Computed values

WC run on K₂BaMoWO₈ in R3m (remark: doubtful: the cell and its end members may not have kept one structure) finished: formation energy referenced to the R3̄m phases of K₂BaMo₂O₈ and K₂BaW₂O₈ = 0.049 meV atom⁻¹